DFT results

According to MACE-MPA-0 (machine-learned potential), monoclinic strontium scandium zirconium oxide Sr2ScZrO6 (P21/c, #14) has a bulk modulus of 122 GPa.

According to DFT (PBEsol), RbScTe2 (R-3m) has a bulk modulus of 33 GPa.